Crystal & Space group & Theory & Result \\
\hline
Si: the Si(001) surface with 3 Ge and 1 Si added, structure d23d24 & - & PBEsol & energy relative to the starting structure -1.72 eV \\
thallium hexafluoroaluminate (Tl$_{3}$AlF$_{6}$) & C2/m & HSE06 & calculated smallest direct gap 5.15 eV \\